Calculated properties

Crystal & System & Functional & Remark & Result \\
\hline
transition state for diffusion of F into the Si-terminated hexagonal MoSi2(10-11) surface & the most weakly bound atom of an adsorbed layer of 5.6 F atoms/nm² (4 per cell), with the others left on the surface, between its most stable site on the surface and that up to 2.15 Å deep & rev-vdW-DF2 & the saddle leads to a state with another adatom moved & largest displacement of a host atom (in the cell, from all its F atoms together) 0.89 Å; strain energy of the host lattice (in the cell, from all its F atoms together) 3.44 eV \\
Ru(0001), with a quarter layer of O in hcp hollows (2×2) & band of the C-H stretch of CH3 bonded to three Ru (the lower in wavenumber of 2 such; one mode per cell) at the reacting site after the step AlMe3 → AlMe2* + Me*, 1.0 nm² cell & r2SCAN+rVV10 & not checked against measurements; the product may have lower forms & infrared intensity (per cell, field normal to the surface) 0.0 km/mol \\